K2NaLiSSe in Pmm2, +1% biaxial strain in the (100) plane, other dimensions held | GGA-PBEsol | static relative permittivity: 11.4
rhombohedral InAl$_{3}$AsSb$_{3}$ in R3m | PET-OMat-S (machine-learned potential) | bulk elastic modulus: 49 GPa
Ga4AlSb5 in I-4m2 | PET-OMAD-S (machine-learned potential) | Hill shear modulus: 26.74 GPa | Young's modulus (Voigt–Reuss–Hill average): 67.70 GPa | c$_{11}$: 89.11 GPa | c$_{12}$: 19.01 GPa | c$_{13}$: 36.45 GPa | c$_{33}$: 71.85 GPa
cubic Ta$_{3}$In in Pm-3n | r²SCAN | volumetric mass density: 14.68 g/cc | average nearest-neighbour interatomic distance: 2.728 Å | lattice parameter a: 5.299 Å | minimum distance from In to any other atom: 2.962 Å